Computed values

## amorphous 1:1:2 indium-gallium-zinc oxide, O atom (neighbours In at 2.13 Å (which has 4 O), In at 2.28 Å (6 O), In at 2.31 Å (6 O), In at 2.35 Å (5 O); 2.76 Å from the defect) at an O vacancy (charge +1; the missing O was bonded to 2 In and 2 Zn; nearest metals Zn at 2.0 Å, In at 2.1 Å, In at 2.3 Å, Zn at 2.4 Å and In at 3.2 Å)
LAK on r2SCAN geometries results
remark: a learned potential made the glass; this form is never the stable one in HSE06
l = 0 component of the spin population in the atom's PAW augmentation sphere: 0.006 electrons
α minus β p-electron population in the atom's PAW sphere: 0.047 electrons